Simulation summary

| crystal | space group | system | functional | ⟨d(C–O)⟩ over 3 O neighbors of the defect C [Å] | net spin magnetic moment [Bohr magnetons] |
|---|---|---|---|---|---|
| α-quartz silicon(IV) oxide | P3_221 | C_Si, q = +1, point group C1 | r²SCAN | 1.281 | 1 |